Calculated properties

TiV5Sn2 (P-4m2) / MS-B86bl (remark: doubtful: it includes the strain energy of another functional's geometry) / formation energy from the elements: -0.2 eV atom⁻¹